DFT results

With r2SCAN+rVV10, we obtain for an I atom (bonded to 3 Ru of the surface; one of 4 alike) of reacted SiI4 (split into Si (on Ru) and 4 × I (on Ru)) on bare (0001)-oriented ruthenium surface (adsorbate coverage of 0.99 per nm²) (remark: other products may be lower) a shortest I–Ru bond length to the surface of 2.71 Å, a longest I–Ru bond length to the surface of 2.76 Å and a height h above the top non-H atom of the adsorbate-free slab of 2.2 Å.